tetragonal RbPbCl₃ (I4/mcm, tetragonal) by WC → theoretical band gap 2.23 eV
NaInTe (Cmcm) by CAM-B3LYP (remark: doubtful) → theoretical band gap 2.79 eV
hexagonal MgYCu₂ (P6₃/mmc, hexagonal), under an applied pressure of 20 GPa by LAK → theoretical band gap 0.00 eV
triclinic C₂H₆N₁₀O₂ (P-1, triclinic), -1% (001) biaxial strain by HSE06+D3 → theoretical band gap 4.68 eV
monoclinic W₂N₃I₃ (Pm, monoclinic) by hybrid DFT (HSE06) → theoretical band gap 0.00 eV
chalcopyrite AgGaS₂ by SCAN → theoretical band gap 1.40 eV [experiment: band gap 2.75 eV (chalcopyrite)]
L12 Ni₃Si, +3.6% [110]/[001] shear strain by PBEsol+DMFT → theoretical band gap 0.00 eV [experiment: unstrained Ni3Si (Pm-3m): band gap 0 eV (metallic, no gap)]
orthorhombic VNO₂F₆ (Cmmm, orthorhombic) by DD-r²SCANH → theoretical band gap 7.82 eV
ZnWO4 (Pnc2) by mBEEF → theoretical band gap 3.00 eV
BiIn2FeO6 (R3) by PBEsol+U (remark: not the ground state) → theoretical band gap 1.38 eV
monoclinic V₂OH₂F₂ (C2/c, monoclinic) by r²SCAN0 → theoretical band gap 4.03 eV
anorpiment (As2S3) (P-1), at 1 GPa by HSE06+D3(BJ) → theoretical band gap 2.51 eV [experiment: As2S3 (amorphous) at ambient pressure: optical gap 2.28 eV (300 K, photon energy where absorption coefficient is 100 cm-1, optical absorption)]